Computed values

crystal; space group; method; result
YNbAsO; P4/nmm; r²SCAN; "number of electrons in occupied 4d states per Y atom 1.4; Y 4d-band center vs. E_F (occupied states) -4.12 eV; number of electrons in occupied 4d states per Nb atom 4.3; Nb 4d-band center vs. E_F (occupied states) -1.95 eV; number of electrons in occupied 4s states per As atom 1.6; As 4s-band center vs. E_F (occupied states) -10.94 eV"
Ni1 Sn1; No. 55; r²SCAN; "number of electrons in occupied 3d states per Ni atom 9.0; Ni 3d-band center vs. E_F (occupied states) -2.12 eV; number of electrons in occupied 5s states per Sn atom 1.5; Sn 5s-band center vs. E_F (occupied states) -8.01 eV; number of electrons in occupied 5p states per Sn atom 2.8; Sn 5p-band center vs. E_F (occupied states) -4.02 eV"
Mg4PdAg3; P4/mmm; r²SCAN; "number of electrons in occupied 4d states per Pd atom 9.7; Pd 4d-band center vs. E_F (occupied states) -3.11 eV; number of electrons in occupied 4d states per Ag atom 9.9; Ag 4d-band center vs. E_F (occupied states) -5.38 eV"
Ir1 O1 Sb1 Y1; No. 129; r²SCAN; "number of electrons in occupied 5p states per Sb atom 3.4; Sb 5p-band center vs. E_F (occupied states) -4.51 eV; number of electrons in occupied 2p states per O atom 4.9; O 2p-band center vs. E_F (occupied states) -5.31 eV"
La4PtSn8; Pmm2; r²SCAN; "number of electrons in occupied 5s states per Sn atom 1.4; Sn 5s-band center vs. E_F (occupied states) -7.05 eV; number of electrons in occupied 5p states per Sn atom 2.6; Sn 5p-band center vs. E_F (occupied states) -2.19 eV"
Cl6 Ga2 Hg1 Rb2; No. 2; r2SCAN+rVV10; "number of electrons in occupied 4p states per Ga atom 1.6; number of electrons in occupied 3p states per Cl atom 5.5; centroid of the occupied Cl 3p PDOS (E_VBM = 0) -2.60 eV"
Ho1 K3 O7 Si2; No. 193; r²SCAN; "number of electrons in occupied 2p states per O atom 5.2; centroid of the occupied O 2p PDOS (E_VBM = 0) -2.13 eV"
Ga1 Pt6 Zn1; No. 123; r²SCAN; "number of electrons in occupied 5d states per Pt atom 9.0; Pt 5d-band center vs. E_F (occupied states) -3.38 eV; number of electrons in occupied 3d states per Zn atom 10; Zn 3d-band center vs. E_F (occupied states) -7.02 eV; number of electrons in occupied 4s states per Ga atom 1.3; Ga 4s-band center vs. E_F (occupied states) -6.78 eV"
Cu3 In1 S4; No. 31; r²SCAN; "number of electrons in occupied 3d states per Cu atom 9.6; Cu 3d-band center vs. E_F (occupied states) -2.33 eV; number of electrons in occupied 5s states per In atom 1.0; In 5s-band center vs. E_F (occupied states) -6.68 eV; number of electrons in occupied 5p states per In atom 1.5; number of electrons in occupied 3p states per S atom 4.8"
La3Ni2Rh2Ge4; Immm; r²SCAN; "number of electrons in occupied 4d states per Rh atom 8.4; Rh 4d-band center vs. E_F (occupied states) -2.35 eV; number of electrons in occupied 4s states per Ge atom 1.4; Ge 4s-band center vs. E_F (occupied states) -8.92 eV; number of electrons in occupied 4p states per Ge atom 2.9; Ge 4p-band center vs. E_F (occupied states) -2.97 eV"
O4 Pd1 Rh1; No. 14; r²SCAN; "number of electrons in occupied 4d states per Pd atom 7.9; Pd 4d-band center vs. E_F (occupied states) -4.54 eV; number of electrons in occupied 4d states per Rh atom 6.9; Rh 4d-band center vs. E_F (occupied states) -3.71 eV; number of electrons in occupied 2p states per O atom 4.8; O 2p-band center vs. E_F (occupied states) -4.32 eV"
Au2 Bi1 Ga1; No. 12; r²SCAN; "number of electrons in occupied 5d states per Au atom 9.6; Au 5d-band center vs. E_F (occupied states) -4.84 eV; number of electrons in occupied 4s states per Ga atom 1.5; Ga 4s-band center vs. E_F (occupied states) -6.25 eV; number of electrons in occupied 4p states per Ga atom 2.1; Ga 4p-band center vs. E_F (occupied states) -3.98 eV"
Ge3 Y5; No. 193; r²SCAN; "number of electrons in occupied 4d states per Y atom 2.0; Y 4d-band center vs. E_F (occupied states) -1.88 eV; number of electrons in occupied 4s states per Ge atom 1.4; Ge 4s-band center vs. E_F (occupied states) -8.41 eV; number of electrons in occupied 4p states per Ge atom 3.2; Ge 4p-band center vs. E_F (occupied states) -2.19 eV"
Au3 Sn1 Sr1; No. 107; r²SCAN; "number of electrons in occupied 5d states per Au atom 9.8; Au 5d-band center vs. E_F (occupied states) -4.59 eV; number of electrons in occupied 5s states per Sn atom 1.6; Sn 5s-band center vs. E_F (occupied states) -7.73 eV; number of electrons in occupied 5p states per Sn atom 3.3; Sn 5p-band center vs. E_F (occupied states) -3.17 eV"
F7 I1 Xe1; No. 87; r2SCAN+rVV10; "number of electrons in occupied 5p states per Xe atom 4.6; centroid of the occupied Xe 5p PDOS (E_VBM = 0) -1.95 eV; number of electrons in occupied 5p states per I atom 1.8; centroid of the occupied I 5p PDOS (E_VBM = 0) -5.67 eV; number of electrons in occupied 2p states per F atom 5.4; centroid of the occupied F 2p PDOS (E_VBM = 0) -2.78 eV"
Bi2 Hf6 Ni1; No. 189; r²SCAN; "number of electrons in occupied 5d states per Hf atom 3.1; Hf 5d-band center vs. E_F (occupied states) -1.92 eV; number of electrons in occupied 3d states per Ni atom 8.7; Ni 3d-band center vs. E_F (occupied states) -2.70 eV; number of electrons in occupied 6s states per Bi atom 1.5; Bi 6s-band center vs. E_F (occupied states) -12.12 eV"
Cs1 I6 Pb1 Sc1; No. 149; r2SCAN+rVV10; "number of electrons in occupied 5p states per Cs atom 6.0; centroid of the occupied Cs 5p PDOS (E_VBM = 0) -7.42 eV; number of electrons in occupied 6s states per Pb atom 2.0; centroid of the occupied Pb 6s PDOS (E_VBM = 0) -6.61 eV; number of electrons in occupied 6p states per Pb atom 1.6; number of electrons in occupied 3d states per Sc atom 1.6"
C7H8AgN3O4; No. 2; r2SCAN+rVV10; "number of electrons in occupied 2p states per N atom 3.4; centroid of the occupied N 2p PDOS (E_VBM = 0) -6.52 eV; number of electrons in occupied 1s states per H atom 0.5; centroid of the occupied H 1s PDOS (E_VBM = 0) -7.19 eV"
thulium nickelate perovskite; No. 14; r2SCAN+U; "number of electrons in occupied 5d states per Tm atom 1.2; centroid of the occupied Tm 5d PDOS (E_VBM = 0) -3.63 eV; number of electrons in occupied 3d states per Ni atom 8.1; centroid of the occupied Ni 3d PDOS (E_VBM = 0) -3.69 eV; number of electrons in occupied 2p states per O atom 5.0; centroid of the occupied O 2p PDOS (E_VBM = 0) -3.03 eV"
As1 Pd5 Sn1; No. 123; r²SCAN; "number of electrons in occupied 4d states per Pd atom 9.3; Pd 4d-band center vs. E_F (occupied states) -3.39 eV; number of electrons in occupied 5s states per Sn atom 1.4; Sn 5s-band center vs. E_F (occupied states) -8.21 eV; number of electrons in occupied 5p states per Sn atom 2.5; Sn 5p-band center vs. E_F (occupied states) -4.35 eV"
Ba2 S5 Zn1 Zr1; No. 36; r2SCAN+rVV10; "number of electrons in occupied 5p states per Ba atom 6.0; centroid of the occupied Ba 5p PDOS (E_VBM = 0) -11.83 eV; number of electrons in occupied 3d states per Zn atom 10; centroid of the occupied Zn 3d PDOS (E_VBM = 0) -5.96 eV; number of electrons in occupied 4d states per Zr atom 2.6; number of electrons in occupied 3p states per S atom 5.1"
Np1 S6 Tl2 U1; No. 14; r2SCAN+rVV10; "number of electrons in occupied 6d states per Np atom 2.3; number of electrons in occupied 5f states per Np atom 3.9; centroid of the occupied Np 5f PDOS (E_VBM = 0) -1.07 eV; number of electrons in occupied 3p states per S atom 4.3; centroid of the occupied S 3p PDOS (E_VBM = 0) -2.20 eV"
B2 Ga1 Ru5 Ta2; No. 127; r²SCAN; "number of electrons in occupied 4p states per Ga atom 2.2; Ga 4p-band center vs. E_F (occupied states) -3.64 eV; number of electrons in occupied 2p states per B atom 2.4; B 2p-band center vs. E_F (occupied states) -4.59 eV"
Mn1 Ni5 Zn4; No. 123; r²SCAN; "number of electrons in occupied 3d states per Mn atom 5.7; Mn 3d-band center vs. E_F (occupied states) -2.86 eV; number of electrons in occupied 3d states per Ni atom 9.0; Ni 3d-band center vs. E_F (occupied states) -2.06 eV; number of electrons in occupied 3d states per Zn atom 10; Zn 3d-band center vs. E_F (occupied states) -7.46 eV"
S2 Se4 Ta1 W2; No. 160; r2SCAN+rVV10; "number of electrons in occupied 5d states per Ta atom 3.8; number of electrons in occupied 5d states per W atom 5.0; W 5d-band center vs. E_F (occupied states) -2.97 eV; number of electrons in occupied 4p states per Se atom 4.2; Se 4p-band center vs. E_F (occupied states) -3.51 eV; number of electrons in occupied 3p states per S atom 4.4"
Bi1 La1 Y1; No. 139; r2SCAN+rVV10; "number of electrons in occupied 6s states per Bi atom 1.6; Bi 6s-band center vs. E_F (occupied states) -11.25 eV; number of electrons in occupied 6p states per Bi atom 3.7; Bi 6p-band center vs. E_F (occupied states) -2.85 eV"
Br7 Cs3 Hg2; No. 65; r2SCAN+rVV10; "number of electrons in occupied 5p states per Cs atom 6.0; centroid of the occupied Cs 5p PDOS (E_VBM = 0) -7.42 eV; number of electrons in occupied 5d states per Hg atom 10; centroid of the occupied Hg 5d PDOS (E_VBM = 0) -6.06 eV; number of electrons in occupied 4p states per Br atom 5.6; centroid of the occupied Br 4p PDOS (E_VBM = 0) -1.71 eV"
C14H14N2NiO5S2; P-1; r2SCAN+rVV10; "number of electrons in occupied 2p states per C atom 2.6; centroid of the occupied C 2p PDOS (E_VBM = 0) -5.69 eV; number of electrons in occupied 2p states per O atom 4.8; centroid of the occupied O 2p PDOS (E_VBM = 0) -4.17 eV; number of electrons in occupied 3p states per S atom 3.8; centroid of the occupied S 3p PDOS (E_VBM = 0) -3.16 eV"
Cr1 Ru4 Sc3; No. 123; r²SCAN; "number of electrons in occupied 3d states per Sc atom 1.8; Sc 3d-band center vs. E_F (occupied states) -1.94 eV; number of electrons in occupied 3d states per Cr atom 4.9; Cr 3d-band center vs. E_F (occupied states) -2.15 eV; number of electrons in occupied 4d states per Ru atom 7.5; Ru 4d-band center vs. E_F (occupied states) -2.00 eV"
H2 Ni3 O10 Ra1 V2; No. 166; r2SCAN+U; "number of electrons in occupied 3d states per Ni atom 8.2; centroid of the occupied Ni 3d PDOS (E_VBM = 0) -2.65 eV; number of electrons in occupied 3d states per V atom 2.9; centroid of the occupied V 3d PDOS (E_VBM = 0) -3.78 eV; number of electrons in occupied 2p states per O atom 5.0; centroid of the occupied O 2p PDOS (E_VBM = 0) -3.12 eV"
B1 Hf2 In1; No. 166; r²SCAN; "number of electrons in occupied 2p states per B atom 2.6; B 2p-band center vs. E_F (occupied states) -1.90 eV"
Na6Po2O; P-3m1; r²SCAN; "number of electrons in occupied 6p states per Po atom 5.2; centroid of the occupied Po 6p PDOS (E_VBM = 0) -1.13 eV; number of electrons in occupied 2p states per O atom 5.4; centroid of the occupied O 2p PDOS (E_VBM = 0) -1.01 eV"